Simulation summary

According to r²SCAN, a freestanding 0.42-nm-thick (110)-oriented thin film of Al<sub>3</sub>Zr (zirconium trialuminide) (I4/mmm) (3-atomic-layer D023 slab, both terminations Al, 300 K, in-plane current along [1-10]) (remark: not checked against measurements; partly reconstructed from the ideal cut) has a conductance per unit width in the ballistic limit of 2.62 G₀/nm, an area-normalized ballistic conductance of 0.479 ×10¹⁵ S/m², a ballistic conductance per unit area relative to bulk of 1.11 and a conductivity relative to bulk at the same constant relaxation time of 0.840.